## TiSrBaSe₄ (#11)
DFT-PBEsol results
hole mass (harmonic mean over directions): 0.866 m_e
shear modulus (Hill average): 9.54 GPa
Young's modulus (Hill average): 26.02 GPa
highest zone-centre vibration of the computed cell: 371.5 cm⁻¹
Poisson's ratio (Hill average): 0.364
longitudinal speed of sound in a polycrystal: 3.045 km/s

## InCsBr₂ (#166)
DFT-r2SCAN results
volume: 42.4 Å³/atom

## Hf2Co4AgAu (I4/mmm)
rSCAN results
density of states within about 0.4 eV of the Fermi level: 0.432 states/eV per atom
spin polarisation near the Fermi level: -64.84 %
largest spin moment on one atom: 0.781 μB

## Cd₃MgS₂Te₂ (#8)
DFT-PBEsol results
volume: 28.5 Å³/atom